Simulation summary

1. Ta/RhAl(110), CsCl-type substrate, one adsorbed Ta atom per cell, surface unit cell of area 100 Å²: DFT (r2SCAN) mean interatomic distance of bonded Al–Ta pairs linking added atoms and substrate 2.79 Å, mean interatomic distance of bonded Rh–Ta pairs linking added atoms and substrate 2.34 Å
2. α-AlF3(01-12), five-coordinated site, reaction Al* + F* + HNMe2(g) → Al(NMe2)* + HF(g) at a top Al atom (originally bonded to 5 F), 1.92 nm² supercell: ωB97M-V//r2SCAN+rVV10 (remark: not checked against measurements; a state may be metastable) reaction energy of the ligand uptake step 1.13 eV
3. gas-phase reaction HfEt4 → HfEt3 + Et: a collision-limit estimate on ωB97M(2)//PBE0-D3(BJ) (remark: not checked against measurements) log10 of an upper bound on the high-pressure rate constant in s⁻¹ at 200 °C -15.9, log10 of an upper bound on the high-pressure rate constant in s⁻¹ at 300 °C -9.8, log10 of an upper bound on the high-pressure rate constant in s⁻¹ at 400 °C -5.4
4. gaseous AuMe(C2H4), name: (ethylene)(methyl)gold: ωB97X-D3(BJ) shortest center-to-ligand Au-C distance 2.053 Å, center-to-ligand d_max(Au–C) 2.242 Å, C-Au-C2H4 angle 180 degrees
5. Si0.5Ge0.5(100) (2×1) reconstruction with one F on each atom of the dimers, etch step (*Si)2GeF2 + HF(g) → (*Si)GeF3 + *SiH (HF breaking the Ge-Si back bond; once the site has reacted with 1 F2), starting geometry around one Ge atom: Ge-F bonds of 1.72 and 1.77 Å, Ge-Si bonds of 2.39 and 2.40 Å, in a cell of 1.22 nm²: ωB97M-V//r2SCAN+rVV10 (remark: not checked against measurements; one random arrangement of the alloy) adsorption energy before reaction (negative if bound) -0.54 eV, energy change from the separated reactants to the product -0.31 eV
6. gas-phase DI process e⁻ + Os(OH)2 → 2e⁻ + Os(OH)⁺ + OH: r2SCAN-D4//ωB97X-D3(BJ) (remark: not checked against measurements; a ground state's spin is unsure) thermochemical reaction threshold ΔE(0 K) 12.73 eV
7. N on O's site in amorphous In-Ga-Zn oxide (In:Ga:Zn = 1:1:4), at an O site originally bonded to Ga at 1.82 Å, Zn at 1.90 Å, Zn at 1.94 Å: DFT (r2SCAN) (remark: a learned potential made the glass; not checked against measurements, and a related check on crystals missed; one site in one model) reaction energy for filling the oxygen vacancy with ½N2 (charge state 0 → -1, Fermi level at the CBM, negative if favorable) 0.40 eV, reaction energy for filling the oxygen vacancy with ½N2 (charge state +2 → -1, Fermi level at the CBM, negative if favorable) 0.25 eV
8. rutile TiO2 [P42/mnm], Ag on Ti's site: DD-RSH-CAM zero-phonon transition energy for hole capture by the q = -3 defect 2.15 eV, Franck-Condon shift dFC for capture of a hole by a center of charge -3 0.96 eV, average phonon energy ⟨ħω⟩ for hole trapping at a defect of charge -3 77 meV, lower bound on the Huang–Rhys factor S for hole capture in charge state -3 12.5, ΔEb (classical, nonradiative hole capture, q = -3) 0.37 eV, PL peak position for radiative hole capture by the -3 charge state 1.19 eV
9. aqueous reaction H2O + H10OSi5 (SMILES O[SiH]1[SiH2][SiH2][SiH2][SiH2]1) → SiH(OH)2(SiH2SiH2SiH2SiH3), solutes in molecular (undissociated) form, 1 M in pure water, implicit solvation only: PBE0-D3(BJ)/SMD//B3LYP-D4 (remark: checked against only a few measurements) reaction Gibbs energy ΔrG at 25 °C -69.9 kJ/mol
10. elementary step *HCl → *Cl + *H on Ir(111): RPBE//rev-vdW-DF2 transition-state energy referenced to the vapour-phase reactant 0.27 eV
11. β-Ga2O3 (C2/m) with Nb on 2.5% of the Ga sites (9.5×10²⁰ cm⁻³), periodic array of neutral dopants, site beside 6 O, at the undoped r2SCAN lattice, site symmetry m, no spin-orbit coupling: LAK on r2SCAN geometries (remark: the same calculation in HSE06 missed its lab check; dopant states pin the Fermi level, so the carrier count is an estimate) optical effective mass along a of the undoped host in the rigid-band approximation at the same electron concentration 0.376 m₀, optical (conductivity) effective mass of electrons in the b direction (undoped host, RBA, same carrier density) 0.371 m₀, c*-axis optical effective mass of the pure host with the Fermi level rigidly shifted to give the same electron density 0.363 m₀
12. θ-aluminum(III) oxide [C2/m, #12], substitutional fluorine impurity at the oxygen site (FO), global-minimum configuration found for each charge state: DD-r2SCAN (remark: not checked against measurements) lowest of the three principal elastic dipole components, charge -1, Fermi level pinned to the VBM (positive = lattice dilation) -1.3 eV, median eigenvalue of Pij for q = -1 and EF = Ev (positive = lattice expansion) 7.8 eV, largest principal value of the elastic dipole tensor in charge state -1 with the Fermi level at the VBM (positive for lattice expansion) 18.8 eV
13. the aqueous half-reaction [Pd(OH)6]²⁻ + 2 H⁺ + 2 e⁻ ⇌ [Pd(OH)4]²⁻ + 2 H2O: ωB97M-V/SMD//B3LYP-D4 with 12 explicit outer waters plus a DLPNO-CCSD(T) correction found without them (remark: the method's mean absolute error on like measurements is 0.09 V) standard electrode potential relative to the standard hydrogen electrode (SHE) 1.32 V
14. reaction Ni(CH2CHCH2)2(g) + SiH3CH3(g) → NiSi(s) + 7/2 C2H2(g) + 9/2 H2(g): r2SCAN+rVV10//rev-vdW-DF2 (remark: this method missed its lab check, putting depositions too far uphill) electronic energy change of the reaction, ΔE 7.71 eV, thermodynamic driving force as ΔG of reaction at 200 °C, each gas at 1 bar 3.05 eV, thermodynamic driving force as ΔG of reaction at 300 °C, each gas at 1 bar 2.26 eV, thermodynamic driving force as ΔG of reaction at 400 °C, each gas at 1 bar 1.46 eV
15. fluorinated monoclinic HfO2(001), with 7.6 bridging F per nm², surface Hf atom (bonded to 4 O and 2 F, and to O of the adsorbate; 0.9 Å below the adsorbate-free surface's top heavy atom) beside intact adsorbed MoO2Cl2, coverage 0.95 per nm²: r2SCAN on r2SCAN+rVV10 geometries (remark: one of several forms of this termination; the surface is metastable, as it has a lower form; partly dissociated, with a bond stretched by over 18%) Q_Bader of Hf (ground state) 2.68 e, Bader charge on Hf in the core-hole state, including the charge of the hole 2.86 e
16. aqueous cleavage of the Si-O bond of Si(OH)3-OC2H5 (a cluster model of deposited SiO2) by acid hydrolysis with H3O⁺, associative pathway, 3 additional explicit waters, etchant concentration 1 mol/L: LC-ωPBE-D3(BJ)/SMD//B3LYP-D4 (remark: this method missed its lab check; probably too high, as the hydronium must stay beside the bond) G_rel of the reactant complex (RC) at 25 °C, with the infinitely separated reactants set to zero 31.0 kJ/mol, free energy of TS1 (Si–O formation with H transfer) relative to the isolated reactants at 25 °C 71.4 kJ/mol, Gibbs free energy of the intermediate (adduct) relative to the separated reactants at 25 °C 60.3 kJ/mol, G(TS2) − G(separated reactants) for Si–O bond breaking with H transfer at 25 °C 69.4 kJ/mol, product-complex free energy at 25 °C, referenced to the free reactants 28.5 kJ/mol